Task: estimate the PBEsol on HSE06 geometries result for Fe on Hf's site in monoclinic HfO2 (P21/c) (charge -1, spin 5/2, about C1 symmetry, nucleus: Hf with 7 O at 2.02 to 2.26 Å, 3.81 Å from the atom with the most spin) (remark: hardly checked against measurements for such a metal; the isotropic part lacks core polarization).
Answer: ¹⁷⁷Hf isotropic hyperfine parameter a_iso 5.77 MHz and ¹⁷⁷Hf anisotropic hyperfine parameter b (A∥ = a + 2b) 0.41 MHz